Computed values

rev-vdW-DF2 predicts that the reaction Rh(Me-amd)(CO)* → Rh(Me-amd)* + CO* on Rh(111) (Me-amd: N,N'-dimethylacetamidinate) (remark: an earlier saddle may be higher) has a breaking Rh-O bond distance at the TS of 2.71 Å, a modulus of the imaginary harmonic frequency of the transition structure on a rigid slab of 55 cm-1, a net adsorbate charge at the transition state from Bader analysis of -0.44 e and a ZPVE correction to the forward barrier height of -0.04 eV.